process GaH(NH₃)(g) + e⁻ → Ga(NH₃)(g) + H⁺(g) + 2e⁻ by CCSD(T)//ωB97X-D3(BJ) (remark: not checked against measurements) => thermodynamic energy threshold E_thr at 0 K 16.45 eV
the gas-phase ion-pair formation e⁻ + LaCl2(OiPr) → LaCl2⁺ + OiPr⁻ + e⁻ by PBE0-D3(BJ)//ωB97X-D3(BJ) (remark: not checked against measurements) => thermodynamic energy threshold E_thr at 0 K 9.17 eV
the gas-phase dissociative electron attachment e⁻ + Hf(NH2)2(NMe2) → Hf(NH2)(NMe2)⁻ + NH2 by PBE0-D3(BJ)//ωB97X-D3(BJ) (remark: not checked against measurements) => thermodynamic energy threshold E_thr at 0 K 4.18 eV
dissociative electron attachment to gas-phase InHCl₂ yielding H⁻ and InCl₂ by CCSD(T)//ωB97X-D3(BJ) (remark: not checked against measurements) => thermodynamic energy threshold E_thr at 0 K 2.16 eV
gas-phase dissociative ionization e⁻ + Mg(vinyl)Cl → Mg(vinyl)⁺ + Cl + 2 e⁻ by r2SCAN-D4//ωB97X-D3(BJ) (remark: not checked against measurements) => thermodynamic energy threshold E_thr at 0 K 11.61 eV
gas-phase dissociative ionization e⁻ + Bi(OtBu) → Bi⁺ + OtBu + 2 e⁻ by CCSD(T)//ωB97X-D3(BJ) (remark: not checked against measurements; an atom's spin-orbit lowering may be too small) => thermodynamic energy threshold E_thr at 0 K 9.57 eV
the gas-phase dissociative ionization e⁻ + HfCp2Br2 → HfCpBr2 + Cp⁺ + 2 e⁻ by r2SCAN-D4//ωB97X-D3(BJ) (remark: not checked against measurements) => thermodynamic energy threshold E_thr at 0 K 11.91 eV
dissociative electron attachment to gas-phase WOF yielding O⁻ and WF by ωB97M-V//ωB97X-D3(BJ) (remark: not checked against measurements) => thermodynamic energy threshold E_thr at 0 K 6.16 eV
process SnCl₃(NC₄H₈)(g) + e⁻ → SnCl₃(g) + NC₄H₈⁺(g, rearranged) + 2e⁻, ligand: pyrrolidino by PBE0-D3(BJ)//ωB97X-D3(BJ) (remark: not checked against measurements) => thermodynamic energy threshold E_thr at 0 K 7.60 eV
the gas-phase ion-pair formation e⁻ + GeCl2(NEtMe) → GeCl2⁻ + NEtMe⁺ (rearranged) + e⁻ by r2SCAN-D4//ωB97X-D3(BJ) (remark: not checked against measurements) => thermodynamic energy threshold E_thr at 0 K 5.08 eV
gas-phase dissociative ionization e⁻ + SnMe(vinyl) → Sn(vinyl) + CH3⁺ + 2 e⁻ by ωB97M-V//ωB97X-D3(BJ) (remark: not checked against measurements) => thermodynamic energy threshold E_thr at 0 K 12.13 eV
gas-phase dissociative electron attachment e⁻ + GeMe3(iPr) → GeMe3⁻ + iPr by r2SCAN-D4//ωB97X-D3(BJ) (remark: not checked against measurements) => thermodynamic energy threshold E_thr at 0 K 1.69 eV